We ran SCAN on a two-dimensional crystal of dithallium oxide (bilayer, parallel stacking, Tl over O) and found that its electron affinity is 4.0 eV. We ran PBE+D3(BJ) on a sheet of InTe (two layers, turned 180°, Te over In) and found that its electron affinity is 4.1 eV. When a two-dimensional crystal of PtSSe (bilayer, 0° twist, Se atop Se) is calculated with r2SCAN+rVV10 (remark: doubtful), the electron affinity is 5.4 eV. When a two-dimensional crystal of tungsten(IV) sulfide (bilayer, 0° twist, S atop S) is calculated with PBEsol, the electron affinity is 3.9 eV. We ran SCAN on a sheet of TiS2 (two layers, turned 180°, S over Ti) (remark: doubtful) and found that its electron affinity is 5.9 eV. We ran LDA on a two-dimensional crystal of WSSe (remark: doubtful) and found that its electron affinity is 4.0 eV. When a sheet of Bi2SeTe2 (two layers, parallel, Te over Te) is calculated with rev-vdW-DF2 (remark: doubtful), the electron affinity is 5.4 eV. We ran r2SCAN+D3(BJ) on a sheet of SnSe2 (two layers, parallel, Se over a deeper Se) and found that its electron affinity is 5.3 eV. We ran LDA on a two-dimensional crystal of PbHgTe2 (bilayer, 0° twist, Te atop Te) (remark: doubtful) and found that its electron affinity is 5.0 eV. We ran optB88-vdW on a two-dimensional crystal of gallium monosulfide and found that its electron affinity is 4.1 eV. We ran HSE06@PBE on a two-dimensional crystal of InGaS2 (bilayer, 0° twist, S atop S) (remark: doubtful) and found that its electron affinity is 3.9 eV. We ran r2SCAN+D3(BJ) on a two-dimensional crystal of InGaSeTe (2L, θ = 180°, Se atop Te) (remark: doubtful) and found that its electron affinity is 4.4 eV. When a two-dimensional crystal of molybdenum(IV) telluride (bilayer, 0° twist, Te atop Te) is calculated with r2SCAN+rVV10, the electron affinity is 3.9 eV. We ran PBEsol on a sheet of MoSSe (two layers, turned 180°, Se over S) (remark: doubtful) and found that its electron affinity is 5.1 eV. When a two-dimensional crystal of germanium carbide is calculated with HSE06, the electron affinity is 2.4 eV. When a two-dimensional crystal of stannic sulfide is calculated with r2SCAN+rVV10, the electron affinity is 5.2 eV. When a sheet of WTe2 is calculated with rev-vdW-DF2, the electron affinity is 3.8 eV. We ran rev-vdW-DF2 on a two-dimensional crystal of cadmium dichloride (bilayer, parallel stacking, Cl over Cd) and found that its electron affinity is 4.6 eV. We ran vdW-DF2 on a two-dimensional crystal of InGaSSe (bilayer, parallel stacking, S over Se) (remark: doubtful) and found that its electron affinity is 4.4 eV. We ran HSE06@PBE on a sheet of PtO2 (two layers, turned 180°, O over O) and found that its electron affinity is 5.0 eV. We ran HSE06@PBE on a two-dimensional crystal of Sb2SeTe2 (bilayer, 0° twist, Te atop Te) (remark: doubtful) and found that its electron affinity is 4.7 eV. We ran HSE06+D3(BJ) on a two-dimensional crystal of bismuth sulphide and found that its electron affinity is 5.1 eV. When a two-dimensional crystal of SnZnTe2 is calculated with PBEsol+D3(BJ) (remark: doubtful), the electron affinity is 4.7 eV.